At the HISS+SOC level, a (100) slab of AuIn3 (about 10 Å thick, with silver in place of the outermost indium) shows a theoretical band gap of 0.0 eV.